4H-CSi, Cu substituting for C, 4H polytype, C k site, charge state +3, Cu relaxed off-site, free-carrier scattering neglected, defect concentration 1×10²⁰ cm⁻³
functional: PBEsol (partly with r2SCAN force constants) + T-matrix and Boltzmann transport
remark: the same calculation in r2SCAN missed its lab check on dopants that give free carriers; the defect's scattering is probably a little low; from a small supercell, whose images affect the defect strongly
mean phonon-defect scattering rate (2 THz): 2.5 ns⁻¹
mean phonon-defect scattering rate (3 THz): 480 ns⁻¹
mean phonon-defect scattering rate (4 THz): 150 ns⁻¹
mean phonon-defect scattering rate (6 THz): 60 ns⁻¹
mean phonon-defect scattering rate (8 THz): 150 ns⁻¹
mean phonon-defect scattering rate (12 THz): 170 ns⁻¹